PBEsol on rescaled r2SCAN geometries (VASP) run on GaSb (F4̄3m), Sb substituting for Ga at the (110) antiphase boundary, charge 0 (remark: not checked against measurements; the reference site may not be converged) finished: ΔE_seg (site adjacent to the fault plane, nearest position, negative = segregation favored) = -0.157 eV
transition-state theory on HSE06-D3(BJ)//r2SCAN+rVV10 run on a-Al₂O₃ with a surface OH coverage of 7.2 per nm², MoCl5 adsorbed on a full inhibitor layer of dichlorodimethylsilane (bound by SiMe2Cl2 + H* → SiC2H6Cl* + HCl; 3.6 per nm²), less one molecule per cell,, 1.11 nm² cell, gas at 10 Pa (remark: not checked against measurements; one patch of a glass that a learned potential made; the slab has a lower form; with estimated vibrations) finished: log10 of the equilibrium site occupancy (fraction of sites) by the intact molecule at 400 °C, neglecting reactions = -7.1
PBEsol + defect scattering theory run on WSi₂ (I4/mmm), Al incorporated on the Si sublattice (remark: not checked against measurements; only the initial slope, as a whole at.% may add far less; may not be converged with the cell's size) finished: Tr(Δρ0)/(3c) (c → 0) = 6.47 μΩ cm per at.%
DFT (r2SCAN) run on InGaZnO₄ (P2/m), defect pair of Si incorporated on the Ga sublattice and N incorporated on the O sublattice, Ga and Zn ordered in rows, charge +1, C1 symmetry, local vibrational mode: the 3rd highest of 4 (remark: its lab check passed, but had no case like this) finished: harmonic vibrational wavenumber = 785 cm⁻¹, ω_harm (defect ²⁸Si → ³⁰Si) = 784 cm⁻¹, harmonic frequency ω with nitrogen-15 substituted for the defect's nitrogen-14 atom = 779 cm⁻¹
B2GP-PLYP-D3(BJ)//ωB97X-D3(BJ) run on electron attachment to an isolated Ir(NH₂)₃ molecule with dissociation into neutral Ir(NH₂)₂ and the NH₂⁻ anion (remark: not checked against measurements; includes a large, rough spin-orbit shift) finished: thermodynamic threshold energy at 0 K = 2.84 eV
PBEsol on HSE06 geometries run on 4H-SiC (P63mc), Mg on Si's site next to interstitial H, 4H polytype, charge 0, spin 1/2, on the quasi-cubic site of Si, about C1 symmetry, nucleus: Mg with 1 H at 1.75 Å and 5 C at 2.00 to 2.60 Å, part of the defect, 2.07 Å from the atom with the most spin (remark: rough, as it's sensitive to the k-mesh; the isotropic part lacks core polarization) finished: isotropic HFCC of magnesium-25 = 3.03 MHz, b(²⁵Mg) = (A∥ − a)/2 = -3.10 MHz
optB88-vdW//rev-vdW-DF2 run on formation of Ta(NH)* and (CH₃)₃CN* from Ta((CH₃)₃CN)(NH)* on the N-terminated (101̄1) facet of ε-phase TaN (remark: the same calculation in rev-vdW-DF2 missed its lab check; the saddle has no imaginary mode on a rigid slab) finished: ETS − EIS, with the adsorbed reactant as initial state = 1.35 eV
r2SCAN ΔSCF on r2SCAN+rVV10 geometries run on clean (001) face of HfO₂ in the monoclinic phase, surface Hf atom (bonded to 6 O, and to Cl of the adsorbate; 0.6 Å below the adsorbate-free surface's top heavy atom) beside intact adsorbed MoO2Cl2, coverage 0.95 per nm² (remark: its lab check passed, but had no case like this; the surface is metastable, as it has a lower form; partly dissociated, with a bond stretched by over 18%; at best metastable, as a reacted form is lower; a bond of the surface opens; less sure for a transition metal in a compound) finished: ΔBE(Hf 4f7/2) vs. the substrate peak = 0.07 eV, Hf 4f7/2 core-level shift excluding final-state screening, relative to the same line of the substrate = -0.01 eV, core-hole screening contribution to the Hf 4f7/2 BE shift relative to the substrate signal = 0.08 eV
transition-state theory on ωB97M-V//r2SCAN+rVV10 run on a-SiO₂ with a surface OH coverage of 4.1 per nm², p-toluidine adsorbed, 1.45 nm² cell, gas at 10 Pa (remark: not checked against measurements; one patch of a glass that a learned potential made; the slab has a lower form) finished: log10 of the equilibrium site occupancy (fraction of sites) by the intact molecule at 250 °C, neglecting reactions = -3.8
rev-vdW-DF2 run on the reaction NH3* + I* → NH2* + HI* on Al/Sc-terminated Al3Sc(111) finished: length of the breaking N-H bond in the transition state = 1.76 Å, H-I separation at the saddle point for the nascent bond = 1.74 Å, absolute value of the transition-state imaginary frequency, frozen slab = 257 cm⁻¹, transition-state net Bader charge of the adsorbate = -0.84 e, zero-point energy contribution to the forward activation barrier = -0.18 eV
PW6B95-D3(BJ)//ωB97X-D3(BJ) run on protolytic ligand substitution of MoF₆(g) with HN(CH₃)₂(g) that produces Mo(N(CH₃)₂)F₅(g) and releases HF(g) (remark: the same calculation in ωB97M-V missed its lab check on transition metals' reaction enthalpies) finished: enthalpy of reaction at 298 K = -22.0 kJ mol⁻¹
r2SCAN on r2SCAN+rVV10 geometries run on bare TiN (100) substrate, surface Ti atom (bonded to 5 N, and to Cl of the adsorbate; 0.1 Å above the adsorbate-free surface's top heavy atom) beside the adsorbed product of the step HfCl4 → HfCl3* + Cl*, coverage 0.86 per nm² (remark: the program warned about the relaxation's electronic state; the product may have lower forms) finished: Ti Bader charge (ground state) = 1.93 e, Ti Bader charge (core-hole state, incl. hole charge) = 1.55 e
optB88-vdW//rev-vdW-DF2 run on SiH2Cl2 adsorbed on Mo(111) (remark: the same calculation in rev-vdW-DF2 missed its lab check on binding energies; some starts fell apart, so it may be short-lived) finished: harmonic-oscillator adsorption free energy at 10 Pa, 200 °C = -0.77 eV, harmonic-oscillator adsorption free energy at 10 Pa, 300 °C = -0.52 eV, harmonic-oscillator adsorption free energy at 10 Pa, 400 °C = -0.27 eV
DFT (r2SCAN) run on ordered In₀.₁₂₅Al₀.₈₇₅N (Cm), W incorporated on the Al sublattice, an ordered alloy, on the 4b site with 4 N neighbours at a mean 1.90 Å (remark: this charge state isn't settled) finished: QTAIM charge of the W atom with the defect in the 0 charge state = 1.50 e, QTAIM charge of the W atom with the defect in the -1 charge state = 1.11 e
ωB97M-V//ωB97X-D3(BJ) run on gas-phase dissociation AlF3(C2H4)⁺ (in loosely held pieces) → AlF2(C2H4) + F⁺ (remark: not checked against measurements) finished: energy change on dissociation at 0 K = 13.14 eV
DFT (r2SCAN) run on a-InZnO (In:Zn = 2:1), O atom (bonded to 3 In; 3.74 Å from the defect) at an O vacancy (charge +2; the missing O was bonded to 3 In and 1 Zn; nearest metals Zn at 1.9 Å, In at 2.1 Å, In at 2.4 Å, In at 2.9 Å and In at 3.3 Å) (remark: not checked against measurements; a learned potential made the glass; includes a lasting rearrangement of the glass; without the cell's charged background, about 0.2 eV higher per unit of positive charge; with the core hole its sign may differ) finished: initial-state chemical shift of the O 1s binding energy from its mean in the defect-free film = -0.48 eV, initial-state contribution to the O 1s binding energy shift, referenced to the same atom with no defect present = -0.28 eV
CCSD(T)//ωB97X-D3(BJ) run on dissociative electron attachment to gas-phase TeO₂Cl₂ yielding TeOCl₂⁻ + O (remark: not checked against measurements) finished: thermodynamic threshold energy at 0 K = -0.49 eV
B3LYP-D4/C-PCM run on the first transition state in the aqueous cleavage of the Si-N bond of Si(NH2)3-NHSi(CH3)3 (a cluster model of SiCN) by HF, 3 further explicit waters, etchant at 1 mol/L, associative path; at this point: Si-F forms finished: internuclear distance of the scissile Si–N bond to the leaving group = 1.734 Å, imaginary-mode frequency νi (magnitude) = 137 cm⁻¹, forming Si–F bond distance = 2.249 Å, forming bond–leaving group bond angle = 175 °
r2SCAN+rVV10 run on bare β-Si3N4(10-10), etch step CH3Cl(g) → CH3 (on 1 N) + Cl (on 1 Si), with the surface's N-Si parted (CH3Cl breaking its C-Cl bond), 1.32 nm² cell finished: slab HOMO energy vs. vacuum before the reaction step = -5.13 eV, E_LUMO − E_vac of the slab before reaction = -3.27 eV, outward dipole moment of the cell at the TS relative to the unreacted surface = 0.53 e Å
DFT-PBEsol run on CoSi₂, A-type step on the (111) surface, fluorite structure, unreconstructed, terrace ending in a whole Si-Co-Si layer, one layer high, from the vicinal (335) surface with terraces 11.9 Å wide, third lowest-energy edge termination in PBEsol at midway chemical potentials, whose least coordinated atom is Co with 4 neighbours, with 1 fewer Si atom per period than the crystal and its terraces would have (remark: the same calculation in r2SCAN+rVV10 missed its lab check) finished: step energy per repeat unit at the midpoint of the pure-element chemical potential limits = 1525 meV, step energy per unit length at chemical potentials midway between the pure-element limits = 405.9 meV/Å, formation energy per step period at the chemical potential of elemental cobalt = 1087 meV, formation energy per step period at the chemical potential of elemental silicon = 1963 meV
r2SCAN+rVV10 run on a shorted capacitor of tetragonal (P4mm) BaTiO3 (001) between SrO-ended SrRuO3(001) electrodes, 17 cation planes thick, ending in TiO2, at -2.2% biaxial strain, cubic perovskite SrRuO3 strained to fit the film, abrupt single-domain model, at the interface that the polarization points toward (remark: not checked against measurements) finished: height of the first electrode layer above the film's outermost cations = 1.89 Å, Δz_buckling (first electrode layer) = 0.13 Å, areal Bader charge density of the nearer half of the electrode = 0.61 e/nm², average net Bader charge of the outermost O in the film = -1.30 e, furthest extent of the film's oxygen beyond its last cation layer towards the electrode = -0.12 Å
ωB97M-V//ωB97X-D3(BJ) run on gas-phase dissociative ionization e⁻ + Rh(allyl)(CO)2 → Rh(CO)2⁺ + allyl + 2 e⁻ (remark: not checked against measurements; a ground state's spin is unsure) finished: thermodynamic threshold energy at 0 K = 10.91 eV
HSE06 + a hydrogenic model with r2SCAN's band mass run on CdI2-type HfS₂, In incorporated on the Hf sublattice (remark: not converged with the cell's size; not checked against measurements) finished: acceptor ionization energy (−/0) = 0.03 eV, (−/0) level's depth below the conduction band minimum = 1.80 eV
ωB97X-D3(BJ) run on gaseous SnMe3Br⁻, doublet, anion of: bromotrimethyltin finished: E_ZPE = 2.899 eV